First-principles data

Compound  Symmetry  Functional  Bulk resistivity at room temperature [μΩ-cm]
Ti6Ge5  Ibam, no. 72  r²SCAN  173.5
Li2PtGa  F-43m  r²SCAN  8.7